{"compound": "CaCO3", "space_group": "#190", "method": "hybrid DFT (HSE06)", "calculated band-gap energy [eV]": 6.41}
{"compound": "SrRhF7", "space_group": "#2", "method": "DFT (r2SCAN)", "magnetic moment [μ_B/atom]": 0.00}
{"compound": "RhPS", "space_group": "#198", "method": "r2SCAN+rVV10", "volumetric mass density [g/cm^3]": 6.11, "energy relative to competing phases [meV atom⁻¹]": 16, "cohesive energy (E_coh) [eV per atom]": 5.02, "lab value": "RhPS (pyrite type): density = 6.14 g/cm³ (298 K, X-ray density)"}
{"compound": "KTa2NbO8", "space_group": "Cmcm", "method": "r2SCAN+rVV10", "calculated smallest direct band-gap energy Eg,dir [eV]": 3.51}
{"compound": "Pd13Ga5", "space_group": "#12", "method": "DFT (PBE)", "bulk modulus B [GPa]": 153}
{"compound": "KPrO2", "space_group": "#166", "method": "hybrid DFT (HSE06)", "remark": "4f levels left out", "calculated band-gap energy [eV]": 5.09}
{"compound": "Zr2CoSi2", "space_group": "#12", "method": "DFT (r2SCAN)", "average volume per atom [Å3/atom]": 16.0}
{"compound": "FeAl2O4", "space_group": "I41/amd", "method": "DFT (r2SCAN)", "enthalpy of formation [eV per atom]": -2.72, "lab value": "FeAl2O4 (Fd-3m): formation enthalpy = -1966 kJ/mol, or -2.911 eV/atom"}
{"compound": "ScVMoCrC4", "space_group": "P3m1", "system": "no spin", "method": "DFT (r2SCAN)", "average volume per atom [Å3/atom]": 9.8}
{"compound": "Ba2MnNbO6", "space_group": "#139", "method": "DFT (PBE)", "magnetic moment [μ_B/atom]": 0.00}
{"compound": "NaMnSe2", "space_group": "#156", "method": "r2SCAN+rVV10", "enthalpy of formation [eV per atom]": -0.81}
{"compound": "Pd2TeO6", "space_group": "#149", "method": "hybrid DFT (HSE06)", "enthalpy of formation [eV per atom]": -0.55}